Simulation summary

HSE06 predicts that La2PtAg (P4/mmm) has a computed band gap E_g of 0.00 eV.

HSE06 gives SrAg2AlGe (C2) a computed band gap E_g of 0.00 eV.

HSE06 gives B2NP (P3m1) (+1.5% biaxial strain parallel to (11-20)) a computed band gap E_g of 1.18 eV.

HSE06 predicts that HfTi2AlC4 (Pmmm) (on the lattice of HfZr2AlC4) has a computed band gap E_g of 0.00 eV.

HSE12 gives AuAgZnIn (F-43m) a computed band gap E_g of 0.00 eV.

LDA gives TiCuRhGa (F-43m) a computed band gap E_g of 0.00 eV.

HISS+SOC predicts that Nb2P3 (P-6m2) has a computed band gap E_g of 0.00 eV.

PBEsol gives CsAs (Cmcm) a computed band gap E_g of 0.00 eV.

HSE06 gives Rb2NaInI2Cl2 (P2/m) a computed band gap E_g of 4.01 eV.

HSE06 gives CaLuGaSi (Amm2) (on the lattice of CaLaGaSi) a computed band gap E_g of 0.00 eV.

MS-PBEl gives Y2O (Fddd) a computed band gap E_g of 0.00 eV.

HSE06 predicts that Rh3Ga2Al (P4/mmm) has a computed band gap E_g of 0.00 eV.